HISS gives the trigonal Ir2Rh(10-10) surface (space group No. 164) (9.3 Å thin film) a calculated band-gap energy of 0.0 eV.
hybrid DFT (HSE06) predicts that cubic PdCuAl2 (space group No. 225) has a calculated band-gap energy of 0.0 eV.